Simulation summary

* VNi₃Pd₂ (Cmmm): DFT (r2SCAN) magnetisation 0.005 T, spin polarisation at Fermi level 25 %
* RbNiPaTe₃ (P2₁/m): r2SCAN+rVV10 magnetisation 0.005 T, spin polarisation at Fermi level 67 %
* Rb₃Na₂PuF₉ (P-3m1): r2SCAN+U magnetisation 0.17 T
* CaLa3Ge2 (Pmc21): DFT (r2SCAN) magnetisation 0.18 T, spin polarisation at Fermi level 73 %
* FrCeS₂ (P6₃/mmc): r2SCAN+rVV10 magnetisation 0.090 T
* FeSn (Pmma): DFT (r2SCAN) magnetisation 0.80 T, spin polarisation at Fermi level -19 %
* MgPt2O6 (P-31m): DFT (r2SCAN) magnetisation 0.24 T, spin polarisation at Fermi level -100 %
* Ba₃BiSc₂O₉ (P-3m1): DFT (r2SCAN) magnetisation 0.053 T, spin polarisation at Fermi level -99 %
* Gd₇Ti₈O₂₆ (P1): r2SCAN+U magnetisation 0.17 T
* Sr3CuFe2O9 (P-3m1): r2SCAN+U magnetisation 0.41 T, spin polarisation at Fermi level -25 %
* RbCr₃Te₅ (C2/m): r2SCAN+rVV10 magnetisation 0.14 T
* NaNpWO₄(SO₄) (C2): r2SCAN+U magnetisation 0.30 T
* NbSBr (F-43m): DFT (r2SCAN) magnetisation 0.084 T
* Cs3ScU2Se6 (C2/m): r2SCAN+rVV10 magnetisation 0.18 T, spin polarisation at Fermi level 100 %
* Cs₃K₂PuF₉ (P-3m1): DFT (r2SCAN) magnetisation 0.14 T
* Zn₂PaPuO₈ (Cmmm): DFT (r2SCAN) magnetisation 0.076 T
* Tl3Ce3US8 (R-3m): r2SCAN+rVV10 magnetisation 0.13 T
* Li₆Rh₂O₇ (P-1): DFT (r2SCAN) magnetisation 0.17 T
* Rb₃BiPu₃S₈ (R-3m): r2SCAN+rVV10 magnetisation 0.37 T, spin polarisation at Fermi level 100 %
* LiY₂CrO₆ (P2₁/c): r2SCAN+U magnetisation 0.11 T
* CrRh₃Pt₁₂ (P4/mmm): DFT (r2SCAN) magnetisation 0.11 T, spin polarisation at Fermi level -15 %
* AgPuO(PO₄) (C2/c): DFT (r2SCAN) magnetisation 0.39 T
* NaIn2NpBr6 (R3): r2SCAN+rVV10 magnetisation 0.13 T
* Ni₄Pt₃Zn (Pmma): DFT (r2SCAN) magnetisation 0.41 T, spin polarisation at Fermi level -47 %
* AmMoO₄ (C2/c): r2SCAN+U magnetisation 1.05 T, spin polarisation at Fermi level 100 %
* Li₅CrI₈ (Cmmm): r2SCAN+U+rVV10 magnetisation 0.086 T
* Ti₄GaSn (P-6m2): DFT (r2SCAN) magnetisation 0.098 T, spin polarisation at Fermi level -37 %
* MnCu₃ (I4/mmm): DFT (r2SCAN) magnetisation 0.98 T, spin polarisation at Fermi level -9 %
* Ca₂Pd₇ (R-3m): DFT (r2SCAN) magnetisation 0.032 T, spin polarisation at Fermi level -5 %
* FeCo₆Ge₃ (P2₁/m): DFT (r2SCAN) magnetisation 1.16 T, spin polarisation at Fermi level -12 %
* RbAgRuF₆ (P312): DFT (r2SCAN) magnetisation 0.14 T
* Rb₂CrPu₃O₁₂ (C2/m): r2SCAN+U magnetisation 0.31 T